GaSBr in Pmn21, 2D slab, 2 layers by HSE06+D3 -> calculated band gap 3.51 eV
CaMg4Pd2 in P42/mnm, (001) surface, 8.8 Å film by r2SCAN+rVV10 -> γ_surf 1.09 J/m^2